Calculated properties

| crystal | space group | system | method | formation energy E_f [eV] |
|---|---|---|---|---|
| CsNbTeO6 | Ima2 | neutral O vacancy, O-rich | HSE06 | 2.22 |
| orthorhombic W₃Ni₄Pt₂ | Immm | neutral point defect V_Ni, Ni-rich | r2SCAN | 2.06 |